{"formula": "oxygen interstitial close to the amorphous Al2O3/amorphous InGaZnO4 interface", "case": "in the amorphous InGaZnO4 layer, 3.0 Å away from interface 2, 0 state bound to 1 In + 1 O + 1 Zn, -2 state to 1 Al + 2 In + 1 Zn", "xc": "r2SCAN", "remark": "one site in one model; the glass itself may hold the carrier; includes a wider rearrangement of the stack; not converged with the cell's size; its depth differs with its charge; the same calculation in HSE06 missed its lab check", "defect level (0/-2) above E_V of a-InGaZnO4 [eV]": 0.49}
{"formula": "near-interfacial V_O in model 2 of an amorphous SiO2/InGaZnO4 bilayer, both layers amorphous", "case": "in the amorphous InGaZnO4, 3.2 Å away from interface 1", "xc": "r2SCAN", "remark": "one site in one model; one charge is only metastable; the defect moves or rebonds away from this site; a lower state of another sort isn't counted; an unsure charge correction; a lower structure may be missing; the same calculation in HSE06 missed its lab check", "defect level (+2/+1) above E_V of a-InGaZnO4 [eV]": 2.85}
{"formula": "near-interface C_O plus H in an a-HfO2/a-InGaZnO4 stack", "case": "in the amorphous InGaZnO4, 6.1 Å away from interface 1", "xc": "TASK", "remark": "one site in one model; one charge is only metastable; the glass itself may hold the carrier; the passivant doesn't stay bonded at the defect; includes a wider rearrangement of the stack; an unsure charge correction; its depth differs with its charge; the same calculation in HSE06 missed its lab check", "defect level (+7/+5) above E_V of a-InGaZnO4 [eV]": 2.61, "defect level (+5/+4) above E_V of a-InGaZnO4 [eV]": 3.42}